DFT results

compound & case & theory & remark & result \\
\hline
amorphous In-Ga-Zn oxide (In:Ga:Zn = 1:3:2) & O atom (bonded to 1 In and 2 Ga; 2.85 Å from the defect) at an O vacancy holding two H (charge 0; as two H on metals; the missing O was bonded to 2 In and 1 Ga; nearest metals In at 1.8 Å, Ga at 1.8 Å, In at 2.3 Å, Ga at 3.1 Å and Ga at 3.2 Å) & LAK on r2SCAN geometries & such values missed their lab check; a learned potential made the glass & ¹⁷O quadrupolar coupling constant C_Q 4.52 MHz \\
amorphous In-Ga-Zn-O (In:Ga:Zn = 5:1:3) & O atom (bonded to 1 In, 1 Ga and 1 Zn at 1.87 to 2.18 Å), defect-free, quenched sample 2 & r2SCAN with semicore states & such values missed their lab check; a learned potential made the glass & ¹⁷O quadrupolar coupling constant C_Q 3.65 MHz \\
amorphous In-Ga-Zn-O (In:Ga:Zn = 5:1:6) & O atom (bonded to 1 In and 2 Zn; 2.84 Å from the defect) at an O vacancy (charge 0; the missing O was bonded to 4 In; nearest metals In at 1.5 Å, In at 2.1 Å, In at 2.2 Å, In at 2.6 Å and Zn at 3.7 Å) & HSE06 on r2SCAN geometries & such values missed their lab check; a learned potential made the glass & ¹⁷O quadrupolar coupling constant C_Q -6.01 MHz \\
amorphous In-Ga-Zn-O (In:Ga:Zn = 3:2:1) & O atom (bonded to 2 In and 2 Ga at 2.04 to 2.20 Å), defect-free, quenched sample 2 & r2SCAN & such values missed their lab check; a learned potential made the glass & ¹⁷O quadrupolar coupling constant C_Q -2.40 MHz; electric field gradient asymmetry parameter 0.69 \\
a-InGaZnO4 & O atom (bonded to 2 Ga and 1 Zn; 3.14 Å from the defect) at an O vacancy (charge 0; the missing O was bonded to 1 Ga and 3 Zn; nearest metals Zn at 1.7 Å, Zn at 1.8 Å, Ga at 1.8 Å, Zn at 2.6 Å and In at 3.4 Å) & r2SCAN & such values missed their lab check; a learned potential made the glass & ¹⁷O quadrupolar coupling constant C_Q 4.40 MHz; electric field gradient asymmetry parameter 0.76 \\
amorphous In-Ga-Zn oxide (In:Ga:Zn = 4:1:1) & O atom (bonded to 3 In and 1 Zn at 2.00 to 2.22 Å), defect-free, quenched sample 3 & LAK on r2SCAN geometries & such values missed their lab check; a learned potential made the glass & ¹⁷O quadrupolar coupling constant C_Q -1.59 MHz \\
amorphous In-Ga-Zn-O (In:Ga:Zn = 4:2:3) & O atom (bonded to 1 In and 2 Ga at 1.84 to 2.34 Å), defect-free, quenched sample 5 & r2SCAN & such values missed their lab check; a learned potential made the glass & ¹⁷O quadrupolar coupling constant C_Q 5.41 MHz; electric field gradient asymmetry parameter 0.41 \\
amorphous In-Ga-Zn-O (In:Ga:Zn = 3:1:2) & O atom (bonded to 4 In; 3.08 Å from the defect) at interstitial H (charge -1; as H on metal; nearest metals Zn at 1.8 Å, In at 1.9 Å, Zn at 2.5 Å, In at 2.7 Å and Ga at 3.3 Å) & LAK on r2SCAN geometries & such values missed their lab check; a learned potential made the glass; usually not the lowest form at this charge; includes a lasting rearrangement of the glass; the sign means little, as η is near 1 & ¹⁷O quadrupolar coupling constant C_Q 2.40 MHz \\
amorphous In-Ga-Zn-O (In:Ga:Zn = 1:1:2) & O atom (bonded to 1 In, 1 Ga and 2 Zn; 3.11 Å from the defect) at interstitial H (charge -1; as a hydroxyl; nearest metals Zn at 2.3 Å, Zn at 2.3 Å, Ga at 2.5 Å, Ga at 2.8 Å and In at 3.0 Å) & r2SCAN & such values missed their lab check; a learned potential made the glass; metals trap two of the electrons, and in HSE06 such forms are almost never as stable as charge +1 & ¹⁷O quadrupolar coupling constant C_Q 4.28 MHz; electric field gradient asymmetry parameter 0.81 \\
amorphous In-Ga-Zn oxide (In:Ga:Zn = 2:1:2) & O atom (bonded to 2 In and 1 Zn; 3.43 Å from the defect) at interstitial H (charge -1; as a hydroxyl; nearest metals In at 2.6 Å, In at 2.6 Å, Zn at 2.7 Å, Zn at 2.8 Å and Zn at 3.0 Å) & LAK on r2SCAN geometries & such values missed their lab check; a learned potential made the glass; it may ionize in a larger cell; metals trap two of the electrons, and in HSE06 such forms are almost never as stable as charge +1; includes a lasting rearrangement of the glass & ¹⁷O quadrupolar coupling constant C_Q 5.00 MHz \\
a-In2O3 & O atom (bonded to 4 In; 2.99 Å from the defect) at interstitial H (charge -1; as H on metal; nearest metals In at 1.9 Å, In at 1.9 Å, In at 2.6 Å, In at 2.6 Å and In at 3.8 Å) & r2SCAN & such values missed their lab check; a learned potential made the glass; usually not the lowest form at this charge & ¹⁷O quadrupolar coupling constant C_Q -1.98 MHz; electric field gradient asymmetry parameter 0.78 \\
a-In-Zn-O (cation ratio In:Zn = 2:1) & O atom (bonded to 3 In at 2.05 to 2.34 Å), defect-free, quenched sample 1 & r2SCAN with semicore states & such values missed their lab check; a learned potential made the glass & ¹⁷O quadrupolar coupling constant C_Q -4.15 MHz \\
a-In-Ga-O (cation ratio In:Ga = 1:1) & O atom (bonded to 2 In and 1 Ga; 2.80 Å from the defect) at an O vacancy holding one H (charge -1; as H on metal; the missing O was bonded to 1 In and 2 Ga; nearest metals Ga at 1.9 Å, Ga at 2.1 Å, In at 2.2 Å, In at 3.5 Å and Ga at 3.7 Å) & HSE06 on r2SCAN geometries & such values missed their lab check; a learned potential made the glass; metals trap two of the electrons, and in HSE06 such forms are almost never as stable as charge +1 & ¹⁷O quadrupolar coupling constant C_Q 5.57 MHz \\
amorphous In-Ga-Zn-O (In:Ga:Zn = 10:1:1) & O atom (bonded to 3 In; 3.14 Å from the defect) at an O vacancy (charge +2; the missing O was bonded to 3 In and 1 Zn; nearest metals Zn at 2.3 Å, In at 2.3 Å, In at 2.4 Å, In at 2.7 Å and Zn at 3.1 Å) & HSE06 on r2SCAN geometries & such values missed their lab check; a learned potential made the glass & ¹⁷O quadrupolar coupling constant C_Q 6.43 MHz \\
amorphous In-Ga-Zn-O (In:Ga:Zn = 2:1:1) & O atom (bonded to 4 In; 2.92 Å from the defect) at an O vacancy (charge +2; the missing O was bonded to 1 In, 1 Ga and 2 Zn; nearest metals Zn at 1.9 Å, In at 2.4 Å, Zn at 2.8 Å, Ga at 2.8 Å and Ga at 3.6 Å) & r2SCAN & such values missed their lab check; a learned potential made the glass; includes a lasting rearrangement of the glass & ¹⁷O quadrupolar coupling constant C_Q -3.08 MHz; electric field gradient asymmetry parameter 0.23 \\
a-In-Zn-O (cation ratio In:Zn = 1:3) & O atom (bonded to 1 In and 3 Zn; 3.19 Å from the defect) at an O vacancy holding one H (charge +1; as H on metal; the missing O was bonded to 2 In and 2 Zn; nearest metals In at 2.1 Å, Zn at 2.2 Å, In at 2.5 Å, Zn at 2.7 Å and Zn at 2.7 Å) & HSE06 on r2SCAN geometries & such values missed their lab check; a learned potential made the glass & ¹⁷O quadrupolar coupling constant C_Q -1.25 MHz \\